First-principles data

crystal; space group; theory; formation energy [eV per atom]; expt.
CaPdIn₂; Cmcm, orthorhombic; PBE; -0.62; -
CH₅PO; C2/m, monoclinic; HSE06+D3; -0.31; -
Cs4AsI; P4/mmm; r²SCAN+rVV10; -0.88; -
Ca₃CdPb₂; P-3m1, trigonal; r2SCAN; -0.60; -
L12 TiCo₃; Pm-3m, cubic; PBEsol; -0.29; -
CoRu2O6; P-31m; r²SCAN+U; -1.18; -
RbCr₃O₈; P-3, trigonal; r²SCAN+U; -1.95; -
Sr₂Mn₂CP₂; C2/m, monoclinic; r2SCAN; -0.72; -
CsPbLuF6; C2/c; PBE; -3.17; -
Ni₂O₃ (dinickel trioxide); R-3, rhombohedral; r²SCAN+U; -0.96; Ni2O3 (phase not stated): formation enthalpy -489.5 kJ/mol
RbBaAlF₆; P3m1, trigonal; r²SCAN+rVV10; -3.91; -
BaThO₃ (barium thorate); Cmcm, orthorhombic; r2SCAN; -3.54; -
NbB₁₂; Fm-3m, cubic; PBE; -0.04; -
BeClF; P4₁, tetragonal; r²SCANh; -2.56; -
BaMnO3; Pm-3m; r2SCAN; -2.47; -
LiBSe₂; I-42d, tetragonal; r2SCAN; -0.66; -
CdHfO₃ (cadmium hafnate); R-3, rhombohedral; HSE06; -2.59; -
SnBrF; Pnma, orthorhombic; vdW-DF-cx; -1.54; -
GeO₂ (germanium oxide); I-43m, cubic; PBE; -1.58; GeO2 (phase not stated): formation enthalpy -131.7 kcal/mol (298 K)
β-lithium ditellurite; -; r2SCAN; -1.54; -
RbNaGa₂H₄; P2₁/m, monoclinic; r2SCAN; -0.25; -
YScSi2; Amm2; r2SCAN; -0.85; -
Cs₂TiI₂Br₄; I4/mmm, tetragonal; r²SCAN+rVV10; -1.61; -
Ta₂B (ditantalum boride); Cmcm, orthorhombic; PBE; -0.55; -